First-principles data

TASK predicts that W on Zn's site with added H near the interface of amorphous HfO2 on amorphous InGaZn4O7 (0.3 Å into the amorphous HfO2 from interface 1) (remark: one site in one model; one charge is only metastable; the glass itself may hold the carrier; the passivant doesn't stay bonded at the defect; includes a wider rearrangement of the stack; the same calculation in HSE06 missed its lab check) has an E<sub>t</sub> − E<sub>v</sub> (+4/+3), a-InGaZn<sub>4</sub>O<sub>7</sub> of 2.54 eV.
RPBE//rev-vdW-DF2 predicts that the reaction Co(Me-amd)2* → Co(CH3NC(CH3)NCH2)(Me-amd)* + H* on Co/Si-terminated CoSi(100) precovered with 2.6 Me-amd per nm² (1.56 nm² cell, Me-amd: N,N'-dimethylacetamidinate) (remark: the surface itself rearranges; the layer rearranges into a higher form than its reference, and a lower one may exist; any barrier to entering the layer is left out) has an apparent activation barrier, referenced to the gas-phase reactant of 4.11 eV.
LAK on r²SCAN geometries predicts that a Ga atom (bonded to 4 O; to 5 O without the defect; 2.40 Å from the defect) at an O vacancy (charge 0; the missing O was bonded to 4 Ga; nearest metals Ga at 1.9 Å, Ga at 1.9 Å, Ga at 2.4 Å, Ga at 2.8 Å and Ga at 3.1 Å) in amorphous In-Ga oxide (In:Ga = 1:5) (remark: such values missed their lab check; a learned potential made the glass; includes a lasting rearrangement of the glass) has a ⁷¹Ga C_Q of -15.0 MHz.
r2SCAN meta-GGA predicts that C replacing O neighboring Si replacing Hf (CO–SiHf) in HfO<sub>2</sub> (No. 29) (charge +1, at a 4-fold site of O, C1 symmetry, local vibrational mode: the highest of 4, an asymmetric O-C-Si stretch) (remark: its lab check passed, but had no case like this) has a Δω<sub>harm</sub> (¹²C→¹³C at defect C) of -24.0 1/cm, a change in harmonic wavenumber when the defect's silicon-28 atom is replaced by silicon-30 of -3.4 1/cm and a harmonic wavenumber shift Δν for ¹⁸O-for-¹⁶O substitution at one oxygen atom 1.44 Å from the defect's carbon of -10.9 1/cm.
PBE0-D3(BJ)//ωB97X-D3(BJ) gives the gas-phase ligand exchange MoO2I2 + Al(C2H5)3 → MoO2(C2H5)I + Al(C2H5)2I (remark: not checked against measurements) a Δ<sub>r</sub>H(298 K) of -52.0 kJ mol⁻¹.
one-shot HSE06 on r²SCAN+rVV10 orbitals and geometries predicts that a free-standing rock-salt (Fm-3m) MgO(100) slab with 7 cation layers (3×3 cell with bare faces: 1 Zn substituted for Mg, 79 Å² cell, dopant layer = 2nd cation layer from the surface) (remark: not checked against measurements) has a solution energy (taking up wurtzite ZnO and giving off rock-salt MgO) of 0.190 eV per Zn.
B2GP-PLYP-D3(BJ)//ωB97X-D3(BJ) predicts that the gas-phase dissociation SbH(iPr)2 → SbH(iPr) + iPr (remark: not checked against measurements) has a bond dissociation energy (BDE) at 0 K of 2.15 eV.
DFT (PBEsol) gives the band of the symmetric Mo-O stretch of O bonded to Mo and two Sn (one mode per cell) at the reacting site after the step MoO2Cl2 → MoO2Cl* + Cl* on bare rutile SnO2(110) (1.3 nm² cell) (remark: not checked against measurements; the product may have lower forms; rough, from few k-points) an IR band intensity per simulation cell (sum over both field directions parallel to the surface) of 620 km/mol.
DFT (PBEsol) gives Hf<sub>0.5</sub>Zr<sub>0.5</sub>O<sub>2</sub> (polar orthorhombic, No. 29) doped with Sr and W on 3.12% and 3.12% of the cation sites respectively (at zero stress, one Hf<sub>15</sub>Zr<sub>15</sub>SrWO<sub>64</sub> SQS realization, spatially uniform switching, roles of polar and spacer layers exchanged) (remark: the same calculation in r2SCAN+rVV10 missed its lab check; real films switch at far lower fields) a theoretical intrinsic coercivity from the steepest slope of the polarization-reversal path, forward of 11.1 MV/cm and an E<sub>c</sub>,int from the path's maximum slope, backward direction of 9.3 MV/cm.
HSE06 on r²SCAN+rVV10 geometries gives antipolar orthorhombic (Pbca) Hf0.25Zr0.75O2 with Si on 3.12% of the cation sites (stress-free, one quasi-random Zr24Hf7SiO64 cell) (remark: not checked against measurements) a calculated band gap (counting any defect levels) of 5.3 eV.
r2SCAN meta-GGA gives interstitial Zn in cubic Y2O3 (Ia-3) (in the lowest form on its migration path) (remark: not checked against measurements) a V<sub>rel</sub> (q = +2, E<sub>F</sub> = VBM) of 10.5 Å³ and a relaxation volume of the defect with charge +2, electron chemical potential at the CBM of 19.2 Å³.
collision-limit rate theory on PW6B95-D3(BJ)//ωB97X-D3(BJ) gives the gas-phase protolysis ScCp2Cl + CH3CH2OH → Sc(CH3CH2O)Cp2 + HCl (remark: the same calculation in ωB97M-V missed its lab check on rates; no saddle was found, and the real rate may be far lower) a common logarithm of an upper bound on the second-order rate coefficient in cm³ molecule⁻¹ s⁻¹ at 100 °C in the infinite-pressure limit of -18.5, a common logarithm of an upper bound on the second-order rate coefficient in cm³ molecule⁻¹ s⁻¹ at 200 °C in the infinite-pressure limit of -17.0, a common logarithm of an upper bound on the second-order rate coefficient in cm³ molecule⁻¹ s⁻¹ at 300 °C in the infinite-pressure limit of -15.9 and a common logarithm of an upper bound on the second-order rate coefficient in cm³ molecule⁻¹ s⁻¹ at 400 °C in the infinite-pressure limit of -15.2.
PBEsol on HSE06 geometries predicts that Si replacing Zr neighboring a vacant O site (SiZr–VO) in monoclinic ZrO<sub>2</sub> (charge -1, spin 1/2, on the O site with 3 Zr at a mean 2.09 Å, about C1 symmetry, nucleus: Zr with 7 O at 2.04 to 2.29 Å, 3.41 Å from the atom with the most spin) has an e²qQ/h (⁹¹Zr) of -20.6 MHz and a spin-up minus spin-down electron count in the atom's Voronoi cell of 0.015 electrons.
harmonic transition-state theory on RPBE//rev-vdW-DF2 predicts that SiH<sub>3</sub>Cl* → SiH<sub>2</sub>Cl* + H*, Ni/Si-terminated NiSi(111), 1.9 Me-amd nm⁻² precoverage (1.54 nm² cell, Me-amd: N,N'-dimethylacetamidinate) (remark: the layer rearranges into a higher form than its reference, and a lower one may exist; the search may have missed a lower arrangement of the layer; the barrier may be too low, as DFT didn't follow the whole path; getting through the layer probably has a higher barrier) has a log10(k<sub>rev</sub>/s⁻¹) at 300 °C, per site at unit coverages of 0.3 and a log10(reaction probability per collision from the gas) at 300 °C, site blocking by the layer ignored of -4.4.
r²SCAN+rVV10 predicts that the band of the C-C stretch of CH3 bonded to C (mixed with the rock of CH3 bonded to C; the higher in wavenumber of 2 such; one mode per cell) at the reacting site after the step Si-H* + Hf(NEtMe)4 → Si-NEtMe* + HfH(NEtMe)3 on H-saturated Si(100)-2×1 (two H per dimer, one on each Si) (cell area 1.2 nm²) (remark: not checked against measurements; the product may have lower forms) has an infrared intensity per cell for polarization perpendicular to the surface of 0.1 km/mol.
r2SCAN meta-GGA predicts that an In atom (bonded to 5 O; to 6 O without the defect; 3.92 Å from the defect) at an O vacancy (charge 0; the missing O was bonded to 2 In and 2 Ga; nearest metals In at 1.8 Å, Ga at 1.8 Å, In at 2.1 Å, Ga at 2.3 Å and Ga at 3.7 Å) in amorphous In-Ga oxide (In:Ga = 2:1) (remark: such values missed their lab check, which had only other elements; a learned potential made the glass) has a ¹¹⁵In nuclear quadrupole coupling constant (C_Q) of 371 MHz and an EFG asymmetry parameter η of 0.45.